Computed values

## tetragonal ordered Sc0.5Al0.5N (P4/mmm), (110) biaxial strain, ε = -0.8%
DFT-LDA results
remark: without LO-TO splitting
highest-frequency Γ mode without LO–TO splitting: 673 1/cm